r2SCAN+SOC predicts that AgIn₂Sc₃ (space group #164) has a density of states N(E) averaged over approximately E_F ± 0.4 eV of 0.737 states/eV per atom.
PBEsol predicts that In substituting for Ga in Ti3MoGa2 (space group P4/mmm) (1 in 8) has a density of states N(E) averaged over approximately E_F ± 0.4 eV of 0.721 states/eV per atom.